DFT results

Compound  System  Functional  Remark  O 1s binding energy shift in the initial-state approximation, relative to the O mean in the pristine film [eV]  O 1s binding energy shift without final-state effects, relative to the same atom in the absence of the defect [eV]
amorphous In-Ga oxide (In:Ga = 2:1)  O atom (bonded to 2 In and 2 Ga; to 1 In and 2 Ga without the defect; 3.45 Å from the defect) at interstitial H (charge +1; as a hydroxyl; nearest metals In at 2.6 Å, In at 2.8 Å, In at 2.8 Å, Ga at 3.3 Å and In at 3.6 Å)  DFT (r2SCAN)  not checked against measurements; a learned potential made the glass; without the cell's charged background, about 0.2 eV higher per unit of positive charge; with the core hole its sign may differ  0.02  -0.19
amorphous oxide of In and Ga in the atomic ratio 1:2  O atom (bonded to 1 In and 2 Ga; 3.60 Å from the defect) at interstitial H (charge -1; as H on metal; nearest metals Ga at 1.7 Å, In at 1.9 Å, Ga at 3.0 Å, Ga at 3.3 Å and In at 3.3 Å)  DFT (r2SCAN)  not checked against measurements; a learned potential made the glass; usually not the lowest form at this charge; without the cell's charged background, about 0.2 eV higher per unit of positive charge; with the core hole its sign may differ  -0.75  -0.26
amorphous oxide of Ga and Zn in the atomic ratio 2:1  O atom (bonded to 2 Ga and 1 Zn; 3.00 Å from the defect) at an O vacancy holding one H (charge +1; as H on metal; the missing O was bonded to 2 Ga and 2 Zn; nearest metals Ga at 1.7 Å, Ga at 2.2 Å, Zn at 2.5 Å, Zn at 2.5 Å and Zn at 2.9 Å)  DFT (r2SCAN)  not checked against measurements; a learned potential made the glass; without the cell's charged background, about 0.2 eV higher per unit of positive charge; with the core hole its sign may differ  0.25  0.05
amorphous oxide of In and Zn in the atomic ratio 1:1  O atom (bonded to 4 In; 2.83 Å from the defect) at an O vacancy (charge +2; the missing O was bonded to 2 In and 2 Zn; nearest metals Zn at 2.1 Å, In at 2.3 Å, Zn at 2.5 Å, In at 3.0 Å and In at 3.6 Å)  DFT (r2SCAN)  not checked against measurements; a learned potential made the glass; includes a lasting rearrangement of the glass; without the cell's charged background, about 0.2 eV higher per unit of positive charge; with the core hole its sign may differ  0.09  0.27
amorphous multicomponent oxide with In, Ga and Zn cations in a mole ratio of 1:3:2  O atom (bonded to 1 In, 2 Ga and 1 Zn; to 2 Ga and 1 Zn without the defect; 3.31 Å from the defect) at an O vacancy (charge 0; the missing O was bonded to 2 Ga and 1 Zn; nearest metals Ga at 1.7 Å, Ga at 1.7 Å, Zn at 2.8 Å, Ga at 3.2 Å and Ga at 3.3 Å)  DFT (r2SCAN)  not checked against measurements; a learned potential made the glass; with the core hole its sign may differ  0.04  0.20
amorphous oxide of In and Zn in the atomic ratio 1:5  O atom (bonded to 4 Zn; 2.85 Å from the defect) at an O vacancy holding two H (charge 0; as two H on metals; the missing O was bonded to 2 In and 2 Zn; nearest metals Zn at 1.9 Å, In at 2.2 Å, In at 2.5 Å, Zn at 2.7 Å and Zn at 3.6 Å)  DFT (r2SCAN)  not checked against measurements; a learned potential made the glass; with the core hole its sign may differ  -0.30  -0.46
amorphous multicomponent oxide with In, Ga and Zn cations in a mole ratio of 2:1:3  O atom (neighbours Ga at 1.80 Å (which has 4 O), In at 2.05 Å (5 O), Zn at 2.08 Å (5 O); 2.51 Å from the defect) at an O vacancy holding two H (charge 0; as two H on metals; the missing O was bonded to 1 Ga and 3 Zn; nearest metals Zn at 1.9 Å, Zn at 2.0 Å, Zn at 2.5 Å, Ga at 3.2 Å and Zn at 3.3 Å)  DFT (r2SCAN)  not checked against measurements; a learned potential made the glass; with the core hole its sign may differ  -0.63  -0.58
amorphous Ga-Zn oxide (Ga:Zn = 5:1)  O atom (bonded to 2 Ga and 1 Zn; 3.92 Å from the defect) at interstitial H (charge +1; as a hydroxyl; nearest metals Ga at 2.3 Å, Ga at 2.5 Å, Zn at 2.6 Å, Ga at 2.6 Å and Zn at 3.1 Å)  DFT (r2SCAN)  not checked against measurements; a learned potential made the glass; without the cell's charged background, about 0.2 eV higher per unit of positive charge; with the core hole its sign may differ  0.43  0.57
amorphous oxide of In and Zn in the atomic ratio 2:1  O atom (bonded to 3 In; 3.52 Å from the defect) at interstitial H (charge -1; as H on metal; nearest metals In at 1.7 Å, Zn at 1.8 Å, In at 2.1 Å, In at 3.3 Å and In at 3.4 Å)  DFT (r2SCAN)  not checked against measurements; a learned potential made the glass; usually not the lowest form at this charge; without the cell's charged background, about 0.2 eV higher per unit of positive charge; with the core hole its sign may differ  -0.05  0.14
amorphous oxide of In and Zn in the atomic ratio 1:3  O atom (of a hydroxyl; neighbours In at 2.10 Å (which has 6 O), In at 2.20 Å (5 O), In at 2.32 Å (6 O); H at 0.973 Å; 0.97 Å from the defect) at interstitial H (charge +1; as a hydroxyl; nearest metals Zn at 2.3 Å, In at 2.5 Å, In at 2.5 Å, In at 2.7 Å and In at 2.8 Å)  DFT (r2SCAN)  not checked against measurements; a learned potential made the glass; without the cell's charged background, about 0.2 eV higher per unit of positive charge; with the core hole its sign may differ  1.06  1.86
amorphous In-Ga-Zn oxide (In:Ga:Zn = 5:1:3)  O atom (bonded to 3 In and 1 Zn; 2.77 Å from the defect) at an O vacancy holding one H (charge -1; as H on metal; the missing O was bonded to 3 In and 1 Zn; nearest metals In at 1.6 Å, In at 2.0 Å, Zn at 2.1 Å, In at 2.7 Å and In at 3.4 Å)  DFT (r2SCAN)  not checked against measurements; a learned potential made the glass; it may ionize in a larger cell; metals trap two of the electrons, and in HSE06 such forms are almost never as stable as charge +1; without the cell's charged background, about 0.2 eV higher per unit of positive charge; with the core hole its sign may differ  -0.02  -0.07
amorphous oxide of Ga and Zn in the atomic ratio 1:2  O atom (bonded to 2 Ga and 1 Zn; 2.87 Å from the defect) at an O vacancy holding one H (charge -1; as H on metal; the missing O was bonded to 1 Ga and 3 Zn; nearest metals Ga at 1.8 Å, Zn at 2.1 Å, Zn at 2.2 Å, Zn at 2.8 Å and Zn at 3.2 Å)  DFT (r2SCAN)  not checked against measurements; a learned potential made the glass; metals trap two of the electrons, and in HSE06 such forms are almost never as stable as charge +1; without the cell's charged background, about 0.2 eV higher per unit of positive charge; with the core hole its sign may differ  -0.28  -0.55
amorphous oxide of Ga and Zn in the atomic ratio 1:5  O atom (bonded to 1 Ga and 2 Zn; 2.85 Å from the defect) at interstitial H (charge -1; as H on metal; nearest metals Zn at 1.6 Å, Zn at 1.7 Å, Zn at 2.8 Å, Zn at 3.1 Å and Zn at 3.2 Å)  DFT (r2SCAN)  not checked against measurements; a learned potential made the glass; usually not the lowest form at this charge; includes a lasting rearrangement of the glass; without the cell's charged background, about 0.2 eV higher per unit of positive charge; with the core hole its sign may differ  -0.47  0.00
amorphous oxide of In and Ga in the atomic ratio 3:1  O atom (bonded to 3 In and 1 Ga; 3.88 Å from the defect) at an O vacancy (charge +2; the missing O was bonded to 3 In and 1 Ga; nearest metals In at 2.0 Å, In at 2.0 Å, Ga at 2.2 Å, In at 2.6 Å and Ga at 3.7 Å)  DFT (r2SCAN)  not checked against measurements; a learned potential made the glass; without the cell's charged background, about 0.2 eV higher per unit of positive charge; with the core hole its sign may differ  0.81  -0.15
amorphous oxide of In and Ga in the atomic ratio 1:5  O atom (bonded to 3 Ga; 3.51 Å from the defect) at interstitial H (charge +1; as a hydroxyl; nearest metals Ga at 2.4 Å, Ga at 2.5 Å, Ga at 2.7 Å, Ga at 2.7 Å and In at 3.5 Å)  DFT (r2SCAN)  not checked against measurements; a learned potential made the glass; includes a lasting rearrangement of the glass; without the cell's charged background, about 0.2 eV higher per unit of positive charge; with the core hole its sign may differ  0.25  -0.30
amorphous In-Ga-Zn oxide (In:Ga:Zn = 5:1:6)  O atom (bonded to 1 In and 3 Zn; 3.12 Å from the defect) at interstitial H (charge -1; as a hydroxyl; nearest metals Zn at 2.2 Å, Zn at 2.4 Å, In at 2.5 Å, Zn at 2.7 Å and In at 2.7 Å)  DFT (r2SCAN)  not checked against measurements; a learned potential made the glass; it may ionize in a larger cell; metals trap two of the electrons, and in HSE06 such forms are almost never as stable as charge +1; without the cell's charged background, about 0.2 eV higher per unit of positive charge; with the core hole its sign may differ  -0.07  -0.19
amorphous In-Ga-Zn oxide (In:Ga:Zn = 3:1:2)  O atom (bonded to 2 In and 2 Zn; to 1 In and 2 Zn without the defect; 3.14 Å from the defect) at an O vacancy holding one H (charge -1; as H on metal; the missing O was bonded to 1 In, 1 Ga and 2 Zn; nearest metals Ga at 2.0 Å, Zn at 2.1 Å, Zn at 2.1 Å, In at 2.5 Å and Ga at 3.3 Å)  DFT (r2SCAN)  not checked against measurements; a learned potential made the glass; it may ionize in a larger cell; metals trap two of the electrons, and in HSE06 such forms are almost never as stable as charge +1; without the cell's charged background, about 0.2 eV higher per unit of positive charge; with the core hole its sign may differ  -0.45  0.32
glassy InGaZnO4  O atom (bonded to 1 In, 1 Ga and 1 Zn; to 1 In, 1 Ga and 2 Zn without the defect; 3.57 Å from the defect) at an O vacancy holding two H (charge 0; as one H on metal and a hydroxyl; the missing O was bonded to 3 In; nearest metals In at 2.0 Å, In at 2.2 Å, In at 2.3 Å, Zn at 3.0 Å and In at 3.2 Å)  DFT (r2SCAN)  not checked against measurements; a learned potential made the glass; includes a lasting rearrangement of the glass; with the core hole its sign may differ  0.10  -0.80
amorphous In-Ga-Zn oxide (In:Ga:Zn = 2:1:2)  O atom (bonded to 1 In and 3 Zn; 3.65 Å from the defect) at interstitial H (charge +1; as a hydroxyl; nearest metals Zn at 2.5 Å, Ga at 2.5 Å, Zn at 2.5 Å, In at 2.7 Å and In at 2.7 Å)  DFT (r2SCAN)  not checked against measurements; a learned potential made the glass; includes a lasting rearrangement of the glass; without the cell's charged background, about 0.2 eV higher per unit of positive charge; with the core hole its sign may differ  0.18  0.13
amorphous multicomponent oxide with In, Ga and Zn cations in a mole ratio of 1:2:1  O atom (bonded to 3 In and 1 Ga; 3.65 Å from the defect) at interstitial H (charge -1; as a hydroxyl; nearest metals In at 2.7 Å, In at 2.9 Å, Ga at 3.1 Å, Ga at 3.2 Å and In at 3.2 Å)  DFT (r2SCAN)  not checked against measurements; a learned potential made the glass; metals trap two of the electrons, and in HSE06 such forms are almost never as stable as charge +1; includes a lasting rearrangement of the glass; without the cell's charged background, about 0.2 eV higher per unit of positive charge; with the core hole its sign may differ  -0.15  -0.29
glassy In2O3  O atom (bonded to 3 In; 3.45 Å from the defect) at an O vacancy holding two H (charge +2; as one H on metal and a hydroxyl; the missing O was bonded to 3 In; nearest metals In at 2.2 Å, In at 2.3 Å, In at 2.4 Å, In at 3.2 Å and In at 3.2 Å)  DFT (r2SCAN)  not checked against measurements; a learned potential made the glass; without the cell's charged background, about 0.2 eV higher per unit of positive charge; with the core hole its sign may differ  0.08  0.28
amorphous multicomponent oxide with In, Ga and Zn cations in a mole ratio of 3:2:1  O atom (bonded to 2 In and 1 Ga; 3.12 Å from the defect) at an O vacancy holding one H (charge +1; as H on metal; the missing O was bonded to 2 In, 1 Ga and 1 Zn; nearest metals Ga at 1.9 Å, Zn at 2.1 Å, In at 2.3 Å, In at 2.7 Å and In at 3.2 Å)  DFT (r2SCAN)  not checked against measurements; a learned potential made the glass; without the cell's charged background, about 0.2 eV higher per unit of positive charge; with the core hole its sign may differ  0.39  0.03
amorphous oxide of In and Zn in the atomic ratio 5:1  O atom (bonded to 3 In; to 4 In without the defect; 3.41 Å from the defect) at interstitial H (charge -1; as H on metal; nearest metals In at 1.7 Å, In at 2.5 Å, In at 3.1 Å, In at 3.3 Å and In at 3.4 Å)  DFT (r2SCAN)  not checked against measurements; a learned potential made the glass; usually not the lowest form at this charge; includes a lasting rearrangement of the glass; without the cell's charged background, about 0.2 eV higher per unit of positive charge; with the core hole its sign may differ  0.19  0.02
amorphous multicomponent oxide with In, Ga and Zn cations in a mole ratio of 2:1:1  O atom (bonded to 1 In, 1 Ga and 1 Zn; to 1 In, 2 Ga and 1 Zn without the defect; 2.19 Å from the defect) at an O vacancy holding one H (charge +1; as H on metal; the missing O was bonded to 1 In and 2 Ga; nearest metals Ga at 1.7 Å, Ga at 2.2 Å, In at 2.3 Å, In at 3.0 Å and Zn at 3.4 Å)  DFT (r2SCAN)  not checked against measurements; a learned potential made the glass; without the cell's charged background, about 0.2 eV higher per unit of positive charge; with the core hole its sign may differ  -0.08  -0.22
amorphous multicomponent oxide with In, Ga and Zn cations in a mole ratio of 4:1:1  O atom (bonded to 4 In; 3.46 Å from the defect) at interstitial H (charge +1; as a hydroxyl; nearest metals In at 2.4 Å, In at 2.6 Å, In at 2.7 Å, Ga at 2.8 Å and Ga at 2.8 Å)  DFT (r2SCAN)  not checked against measurements; a learned potential made the glass; includes a lasting rearrangement of the glass; without the cell's charged background, about 0.2 eV higher per unit of positive charge; with the core hole its sign may differ  0.16  0.09
amorphous multicomponent oxide with In, Ga and Zn cations in a mole ratio of 2:2:1  O atom (bonded to 4 In; to 3 In without the defect; 3.24 Å from the defect) at interstitial H (charge +1; as a hydroxyl; nearest metals In at 2.7 Å, Zn at 2.9 Å, In at 3.0 Å, Zn at 3.0 Å and In at 3.0 Å)  DFT (r2SCAN)  not checked against measurements; a learned potential made the glass; includes a lasting rearrangement of the glass; without the cell's charged background, about 0.2 eV higher per unit of positive charge; with the core hole its sign may differ  -0.29  0.51
amorphous multicomponent oxide with In, Ga and Zn cations in a mole ratio of 1:3:6  O atom (bonded to 1 In, 1 Ga and 1 Zn; 3.15 Å from the defect) at interstitial H (charge -1; as H on metal; nearest metals Zn at 1.7 Å, Ga at 1.9 Å, Ga at 2.8 Å, In at 2.8 Å and Zn at 2.9 Å)  DFT (r2SCAN)  not checked against measurements; a learned potential made the glass; usually not the lowest form at this charge; without the cell's charged background, about 0.2 eV higher per unit of positive charge; with the core hole its sign may differ  -0.34  0.01
amorphous oxide of Ga and Zn in the atomic ratio 1:1  O atom (bonded to 1 Ga and 2 Zn; 2.80 Å from the defect) at an O vacancy holding two H (charge 0; as two H on metals; the missing O was bonded to 1 Ga and 2 Zn; nearest metals Ga at 1.8 Å, Zn at 2.0 Å, Zn at 2.1 Å, Zn at 2.8 Å and Zn at 3.7 Å)  DFT (r2SCAN)  not checked against measurements; a learned potential made the glass; with the core hole its sign may differ  -0.27  0.06
glassy Ga2O3  O atom (bonded to 4 Ga; 3.04 Å from the defect) at interstitial H (charge +1; as a hydroxyl; nearest metals Ga at 2.4 Å, Ga at 2.5 Å, Ga at 2.5 Å, Ga at 2.6 Å and Ga at 3.0 Å)  DFT (r2SCAN)  not checked against measurements; a learned potential made the glass; without the cell's charged background, about 0.2 eV higher per unit of positive charge; with the core hole its sign may differ  0.10  0.26
amorphous In-Ga-Zn oxide (In:Ga:Zn = 1:1:2)  O atom (bonded to 4 Zn; 3.82 Å from the defect) at an O vacancy (charge 0; the missing O was bonded to 2 Ga and 1 Zn; nearest metals Zn at 1.5 Å, Ga at 1.8 Å, Ga at 2.1 Å, Zn at 3.1 Å and Zn at 3.3 Å)  DFT (r2SCAN)  not checked against measurements; a learned potential made the glass; includes a lasting rearrangement of the glass; with the core hole its sign may differ  -0.29  -0.01
amorphous In-Ga-Zn oxide (In:Ga:Zn = 10:1:1)  O atom (bonded to 4 In; 3.00 Å from the defect) at an O vacancy holding one H (charge -1; as H on metal; the missing O was bonded to 3 In and 1 Ga; nearest metals In at 1.8 Å, Ga at 1.9 Å, In at 2.4 Å, In at 2.8 Å and In at 3.4 Å)  DFT (r2SCAN)  not checked against measurements; a learned potential made the glass; it may ionize in a larger cell; metals trap two of the electrons, and in HSE06 such forms are almost never as stable as charge +1; without the cell's charged background, about 0.2 eV higher per unit of positive charge; with the core hole its sign may differ  -0.29  -0.10
amorphous multicomponent oxide with In, Ga and Zn cations in a mole ratio of 1:1:4  O atom (bonded to 1 In, 1 Ga and 1 Zn; 3.47 Å from the defect) at an O vacancy holding one H (charge -1; as H on metal; the missing O was bonded to 1 Ga and 2 Zn; nearest metals Zn at 1.4 Å, Ga at 1.8 Å, Zn at 2.0 Å, Zn at 3.4 Å and In at 3.6 Å)  DFT (r2SCAN)  not checked against measurements; a learned potential made the glass; it may ionize in a larger cell; metals trap two of the electrons, and in HSE06 such forms are almost never as stable as charge +1; without the cell's charged background, about 0.2 eV higher per unit of positive charge; with the core hole its sign may differ  -0.65  -0.27